DFT results

At the transition-state theory on r²SCAN+rVV10 level, the reaction O-H* + Al(OiPr)3 → O-Al(OiPr)2* + iPrOH (first ligand exchange) on α-cristobalite SiO2(101) slab with 4.9 single Si–OH groups per square nanometer of surface (lateral cell size 1.63 nm²) (remark: this method missed its lab check on barriers; the products lie above the transition state) shows a log10 surface reaction rate constant (s⁻¹, from the adsorbed state, 100 °C) of 11.8, a log10 surface reaction rate constant (s⁻¹, from the adsorbed state, 200 °C) of 12.0, a log10 surface reaction rate constant (s⁻¹, from the adsorbed state, 300 °C) of 12.0 and a log10 surface reaction rate constant (s⁻¹, from the adsorbed state, 400 °C) of 12.1.